[GGA-PBEsol] Pd2Al3 [P-3m1], rearranged defect that replaces one Al with C (remark: not checked against measurements): formation energy relative to that of off-center C on Al's site, at the 1a Al site = -0.64 eV